Computed values

Within HSE06 on r2SCAN+rVV10 geometries, polar orthorhombic (Pca21) ZrO2 with Al on 3.12% of the cation sites and V on 3.12% of the cation sites (stress-free, one quasi-random Zr30AlVO64 cell, uniform polarization reversal with the polar and spacer layers swapping roles) is found to have a calculated band gap E_g (at the transition state) of 3.52 eV.
Within RPBE//rev-vdW-DF2, the reaction Ir(C2H4)2(acac)* → Ir(C2H4)(acac)* + C2H4* on Ir(211) precovered with 7.7 O per nm² (1.82 nm² cell, acac: acetylacetonate) (remark: DFT didn't follow the whole path) is found to have a transition-state energy relative to the gas-phase reactant of 1.25 eV.
bond scission RuCl4* → RuCl3* + Cl* on Ru/Si-terminated CsCl-structure RuSi(110) bearing 7.2 coadsorbed CH3 per nm² (slab cell with a surface area of 0.97 nm²) was studied in RPBE//rev-vdW-DF2 (remark: the surface itself rearranges; the layer rearranges into a higher form than its reference, and a lower one may exist; the saddle has no imaginary mode on a rigid slab; the reactant is unbound in this method, so this means little), where its intrinsic activation energy of the surface step, from the adsorbed reactant equals 0.86 eV.
Within r2SCAN meta-GGA, interstitial N at the coincidence interface of tetragonal MoSi2(110) with TiN(001) (1 solute per 1.06 nm², 6:12 surface unit cell match, twist angle 1.7°, TiN strain 2.7% and -3.8%) (remark: not checked against measurements; an idealized interface, with no sites tried inside the TiN) is found to have a surface segregation energy of an interstitial solute from bulk MoSi2 onto the MoSi2 fracture surface (< 0 when bound) of -4.60 eV.
the reaction Rh(C2H4)2(Cp)* → Rh(cyclo[CCHCHCHCH])(C2H4)2* + H* on Rh(211) precovered with 7.9 O per nm² (slab cell with a surface area of 1.78 nm²) was studied in r2SCAN+rVV10//rev-vdW-DF2 (remark: the same calculation in rev-vdW-DF2 missed its lab check on clean surfaces' barriers; the barrier may be too high, as the path starts above the reactants' lowest state; the slab's lower magnetic state isn't used), where its transition-state energy relative to the gas-phase reactant equals -0.62 eV.
Within HSE06 hybrid DFT, Sc on Sb's site in BiSbTe3 in P2/m (an ordered alloy) (remark: this method missed its lab check) is found to have a sole stable charge state of 0.00 e.
A complex of N-site S and an Al vacancy in wurtzite AlN (charge 0, spin 1, about Cs symmetry, nucleus: N with 4 Al at 1.89 to 1.90 Å, 2.9 Å from the atom with the most spin, mean of 2 alike, the higher in isotropic coupling's size of 2 such) was studied in DD-PBE0 on HSE06 geometries, where its a_iso(¹⁴N) equals 2.03 MHz, its ¹⁴N dipolar HFCC A_dip (A∥ = A_iso + 2A_dip) equals 1.13 MHz, its C_Q(¹⁴N) equals 0.11 MHz and its N↑ − N↓ in the atom's Voronoi cell equals 0.038 electrons.
A Zn atom (bonded to 3 O and 1 H; to 4 O without the defect; 1.93 Å from the defect) at an O vacancy holding two H (charge 0; as two H on metals; the missing O was bonded to 1 In and 3 Zn; nearest metals In at 2.0 Å, Zn at 2.1 Å, Zn at 2.1 Å, Zn at 2.3 Å and In at 3.3 Å) in amorphous In-Zn mixed oxide with a molar In-to-Zn ratio of 1:3 was studied in r2SCAN meta-GGA (remark: such values missed their lab check; a learned potential made the glass), where its ⁶⁷Zn quadrupolar coupling constant C_Q equals 29.0 MHz and its η_Q equals 0.38.